Simulation summary

formula & space group & functional & shear modulus [GPa] & Young's modulus [GPa] \\
\hline
Li$_{3}$SrCaPN$_{4}$ & P2$_{1}$, no. 4 & r2SCAN & 56 & 134 \\